lithium niobium nitride Li<sub>7</sub>NbN<sub>4</sub> [P4<sub>2</sub>/nmc, No. 137] by hybrid DFT (HSE06) → computed min. direct gap 3.97 eV, computed band gap including spin-orbit coupling 3.97 eV
intermetallic Sr<sub>2</sub>PdPtIn<sub>4</sub> [Amm2, No. 38] by DFT (r2SCAN) → shear modulus 27.5 GPa, modulus of elasticity in tension 70.7 GPa, Poisson ratio (ν) 0.29, crystal density 7.89 g/cm³, B 52.3 GPa, universal anisotropy 0.88
titanium manganese boride Ti<sub>3</sub>MnB<sub>4</sub> [Pmmm, No. 47] by DFT (r2SCAN) → logarithmic volume derivative of the magnetic moment 14.6, B 211 GPa
Y3Mg7Ru [P63/mmc] by DFT (r2SCAN) → Y 4d electron count per atom (filled states) 2.3, mean energy of the filled yttrium 4d states measured from the Fermi level -1.58 eV, Ru 4d electron count per atom (filled states) 7.5, mean energy of the filled ruthenium 4d states measured from the Fermi level -2.10 eV
Y<sub>2</sub>Ru<sub>4</sub>Ge<sub>3</sub>P [P4mm, No. 99] by DFT (r2SCAN) → interband contribution to ε<sub>2</sub> at 0.5 eV 27, interband contribution to ε<sub>2</sub> at 0.75 eV 29, interband contribution to ε<sub>2</sub> at 1 eV 19, interband contribution to ε<sub>2</sub> at 1.25 eV 12, interband contribution to ε<sub>2</sub> at 1.5 eV 10, interband contribution to ε<sub>2</sub> at 2 eV 14
YZnAsS [R-3m] by DFT (r2SCAN) → Zn–As nearest-neighbor distance 2.56 Å, Y–S nearest-neighbor distance 2.63 Å
Mg5ZnIn4 [P4/mmm] by DFT (r2SCAN) → Zn 3d electron count per atom (filled states) 10, mean energy of the filled zinc 3d states measured from the Fermi level -7.61 eV, In 5s electron count per atom (filled states) 1.4, mean energy of the filled indium 5s states measured from the Fermi level -5.45 eV, In 5p electron count per atom (filled states) 2.8, mean energy of the filled indium 5p states measured from the Fermi level -3.05 eV
Sr3Tc2O7 [I4/mmm] by DFT (r2SCAN) → average electron effective mass 1.70 m0